Hf3O12Tb4 (P-1, No. 2) | r²SCAN | G: 81 GPa | elastic modulus (E): 210 GPa
Zr5Al4 (P63/mcm), (11-22) surface | r²SCAN | E_surf: 1.74 J m-2